Calculated properties

bare TiN(100), reaction Ru(tmm)(CO)3 → Ru(tmm)(CO)2* + CO* (Ru(tmm)(CO)3 = tricarbonyl(trimethylenemethane)ruthenium) at a full inhibitor layer of pyridine (bound by pyridine → C5H4N* + ½ H2; 4.5 per nm²), 1.78 nm² cell | r2SCAN+rVV10 (remark: an unconfirmed saddle; its electronic state is in doubt) | Bader charge of the reacting Ti atom at the transition state 1.86 e | Bader charge of the reacting Ru atom at the transition state 0.83 e | Bader charge of the reacting C atom at the transition state 1.19 e